{"compound": "low-cristobalite SiO2 (101) facet terminated by single silanols at 4.9/nm²", "system": "N atom (in C8H19MoN2O; bonded to C and Mo) of the adsorbed product of the step O-Mo(NtBu)2(NMe2)* + H2O → O-Mo(NtBu)2(OH)* + HNMe2 (earlier: Mo(NtBu)2(NMe2)2 binds at O-H and loses NMe2 as HNMe2), at a coverage of 0.61/nm²", "method": "PBEsol ΔSCF on r2SCAN+rVV10 geometries", "remark": "its lab check passed, but had no case like this; the product may have lower forms", "binding energy E_b of the nitrogen 1s level with respect to the vacuum level of the surface without adsorbates (calibrated to one measured line) [eV]": 403.62}